Simulation summary

orthorhombic Y$_{3}$RhPd$_{2}$In$_{2}$Sn (Amm2, #38) by HSE06 → computed band gap 0.00 eV
SrNiO3 (P63mc), (10-10) surface, 13.9 Å film by LDA+U → computed band gap 1.42 eV
hexagonal HfCo$_{6}$Si$_{6}$ (P6/mmm, #191), (10$\bar{1}$1) slab, 3.7 Å thin film by r2SCAN+rVV10 → computed band gap 0.00 eV
cubic MgScRhPd (F$\bar{4}$3m, #216), (110) slab, 11.2 Å thin film by HISS → computed band gap 0.00 eV
orthorhombic HfTa$_{3}$Si$_{2}$ (Fmm2, #42), (110) slab, 4.4 Å thin film by HISS+SOC → computed band gap 0.00 eV
trigonal Ca$_{3}$Mg$_{6}$SbP$_{2}$As$_{3}$ (P31m, #157) by r2SCANh → computed band gap 2.06 eV
tetragonal Ru$_{2}$Ni$_{2}$Cu (I4/mmm, #139), (110) slab, 3.7 Å thin film by BEEF-vdW → computed band gap 0.00 eV
CaRuO$_{3}$, slab model of the (001) surface, with a thickness of about 8 Å by r²SCAN → computed band gap 0.00 eV
tetragonal Nb$_{5}$Mn$_{4}$Ru (P4/mmm, #123), (110) slab, 6.5 Å thin film by HISS → computed band gap 0.00 eV
Mo2Cr3C2 (C2/m) by HSE06 → computed band gap 0.00 eV
cubic ZrCd$_{3}$ (Pm$\bar{3}$m, #221), (111) slab, 12.5 Å thin film by r²SCAN → computed band gap 0.00 eV
Cr3CN (Cmcm), (110) surface, 10.5 Å film by HSE06 → computed band gap 0.00 eV
monoclinic Ba$_{2}$CdB$_{2}$O$_{6}$ (C2/m, #12) by HSE03 → computed band gap 4.72 eV
tetragonal Co$_{2}$PdSi$_{2}$ (P4/mbm, #127), (100) slab, 6.6 Å thin film by vdW-DF-C09 → computed band gap 0.00 eV
KZrTe$_{2}$, slab model of the (11$\bar{2}$0) surface, ~8 Å thick, indexed on the ordered crystal's axes, outermost K replaced by Na by HSEsol → computed band gap 0.00 eV
tetragonal HfV$_{2}$WN$_{2}$ (P4mm, #99), (110) slab, 4.3 Å thin film by MS1 → computed band gap 0.00 eV
Zr2Fe3Si (P63/mmc), (10-10) surface, 12.8 Å film by HSE06 → computed band gap 0.00 eV
Sn2HgBi2 (P-1), (100) surface, 4.4 Å film by r²SCAN → computed band gap 0.00 eV
orthorhombic MnFe$_{2}$Ga (Immm, #71), (010) slab, 8.0 Å thin film by HISS → computed band gap 0.00 eV
Cd4HgSe5 (I-4m2) by HSE06 → computed band gap 1.08 eV
monoclinic GaAlPAs (Cm, #8) by HSE06 → computed band gap 2.10 eV
trigonal HfZrAsP (P$\bar{3}$m1, #164), (11$\bar{2}$0) slab, 5.5 Å thin film by HSE06 → computed band gap 0.00 eV
monoclinic Co$_{8}$Ni$_{3}$ (C2/m, #12) by HSE06 → computed band gap 0.00 eV
hexagonal BaPdO$_{3}$ (P6$_{3}$mc, #186), (10$\bar{1}$0) slab, 9.8 Å thin film by GGA-PBEsol → computed band gap 1.45 eV